Sc3SnO [Pm-3m]
functional: HSE
ΔHf: -1.52 eV/atom